- wurtzite GaN, (10-10) biaxial strain, ε<sub>∥</sub> = +3%, ε<sub>⊥</sub> = 0: r2SCAN average nearest-neighbor distance ⟨d<sub>NN</sub>⟩ 1.972 Å, shortest Ga–neighbor distance in the first coordination shell 1.972 Å, distance from Ga to its farthest first-shell neighbor 2.003 Å